First-principles data

| Compound | Symmetry | Case | Theory | Remark | Result | observed |
|---|---|---|---|---|---|---|
| F4 Nb1 O1 Tl1 | C2 | Ge_Nb, 1 in every 4 substituted | HSE06 | doubtful | computed largest gap near EF 2.576 eV | - |
| Ga2 Se2 Te1 | Cc | V_Te^0, 40-atom simulation cell | MS0 | - | computed largest gap near EF 1.237 eV; computed gap between the highest occupied and lowest unoccupied levels 1.237 eV | - |
| Ga4 Se3 Te1 | P2_1/m | V_Ga^0 (site 1 of 4), 32-atom simulation cell | r2SCAN+rVV10 | - | computed largest gap near EF 1.004 eV; computed gap between the highest occupied and lowest unoccupied levels 0.000 eV | - |
| H1 K2 Rb1 Te1 | P4/mmm | As_Te, 1 in every 8 substituted | revPBE0 | doubtful | computed largest gap near EF 2.006 eV | - |
| Ca1 Cs1 N3 O6 | R3 | - | PBEsol | - | computed largest gap near EF 2.657 eV; computed gap between the highest occupied and lowest unoccupied levels 2.657 eV | - |
| Cd2 Hg2 Mg1 S5 | Imm2 | V_Hg^0 (site 2 of 2), 30-atom simulation cell | HSE06 | doubtful: the moment doesn't fit the electron count, so bands are partly filled on this k-mesh | computed largest gap near EF 1.599 eV; computed gap between the highest occupied and lowest unoccupied levels 0.000 eV; net μ_spin per cell 1 μ_B; highest spin moment of any atom 0.151 μ_B | - |
| cubic Y2O3 | Ia-3 | As substituting for O, 1 in 24 | r2SCAN | doubtful | computed largest gap near EF 1.555 eV | undoped Y2O3 (cubic, Ia-3): band gap 5.6 eV |
| Cd3 Mg3 S1 Te5 | P3m1 | V_Te^0 (site 3 of 5), 48-atom simulation cell | RS-DDH | - | computed largest gap near EF 1.805 eV; computed gap between the highest occupied and lowest unoccupied levels 1.805 eV | - |
| Al5 As4 Ga2 Sb3 | R3m | - | HSE06 | - | computed largest gap near EF 0.524 eV; computed gap between the highest occupied and lowest unoccupied levels 0.524 eV | - |
| C4 F2 O2 Tl1 | P-1 | - | HSE06 | doubtful: it relaxed to a cell whose proportions differ from the given one's by over 8% | computed largest gap near EF 4.460 eV; computed gap between the highest occupied and lowest unoccupied levels 4.460 eV | - |
| Cl4 Fr1 K3 | Cmmm | Ra_K (site 1 of 2), 1 in every 12 substituted | HSE06 | - | computed largest gap near EF 5.620 eV; computed gap between the highest occupied and lowest unoccupied levels 0.000 eV | - |
| As2 Br2 Mo1 W1 | P3m1 | Se_Br (next to 3 Mo), 1 in every 8 substituted | HSE06+D3(BJ) | - | computed largest gap near EF 0.565 eV; computed gap between the highest occupied and lowest unoccupied levels 0.000 eV | - |
| Bi2WO6 | Aea2 | Mo substituting for W, 1 in 4 | HSE06 | - | computed largest gap near EF 3.492 eV; computed gap between the highest occupied and lowest unoccupied levels 3.492 eV | - |
| La1 Lu1 Nb2 O8 | P2 | - | DSH | - | computed largest gap near EF 6.054 eV; computed gap between the highest occupied and lowest unoccupied levels 6.054 eV | - |
| C2 N4 Si1 | Pn-3m | - | LDA | - | computed largest gap near EF 4.220 eV; computed gap between the highest occupied and lowest unoccupied levels 4.220 eV | - |
| 3R-InSe | - | - | B1WC | - | computed largest gap near EF 1.135 eV; computed gap between the highest occupied and lowest unoccupied levels 1.135 eV | band gap 1.25 eV (γ, single crystal, 298 K, PL peak energy, exfoliated multilayer flake about 20 nm thick, photoluminescence) |
| InGaAlSb3 | Cm | Si substituting for Sb (next to 1 Al, 1 Ga and 2 In), 1 in 18 | HSE06 | - | computed largest gap near EF 0.957 eV; computed gap between the highest occupied and lowest unoccupied levels 0.000 eV | - |
| As1 O2 Rb1 | Pbcm | Li_i^0, 32-atom simulation cell | AM05 | - | computed largest gap near EF 2.907 eV; computed gap between the highest occupied and lowest unoccupied levels 0.093 eV | - |
| BaMo2F8 | Immm | - | HSE06 | not the ground state | computed largest gap near EF 3.469 eV; computed gap between the highest occupied and lowest unoccupied levels 3.469 eV; highest spin moment of any atom 1.936 μ_B | - |
| CdSiPAs | I212121 | - | HSE06 | - | computed largest gap near EF 1.863 eV; computed gap between the highest occupied and lowest unoccupied levels 1.863 eV | - |
| Ruddlesden-Popper Ba2ZrO4 | I4/mmm | Na substituting for Ba, 1 in 10 | HSE06 | - | computed largest gap near EF 4.446 eV; computed gap between the highest occupied and lowest unoccupied levels 0.000 eV; highest spin moment of any atom 0.072 μ_B | - |
| Bi1 Ga1 O3 | Pmc2_1 | - | SCAN | - | computed largest gap near EF 2.820 eV; computed gap between the highest occupied and lowest unoccupied levels 2.820 eV | - |
| Cl6 Li1 Lu1 Rb2 | Fm-3m | Se_Cl, x_Se = 16.7% | r2SCAN | doubtful: the run may have ended in a false, metastable or unconverged electronic or spin state | computed largest gap near EF 3.925 eV; computed gap between the highest occupied and lowest unoccupied levels 0.000 eV | - |
| H3GaNF3 | C2 | As substituting for N, 1 in 6 | CAM-B3LYP | - | computed largest gap near EF 8.805 eV; computed gap between the highest occupied and lowest unoccupied levels 8.805 eV | - |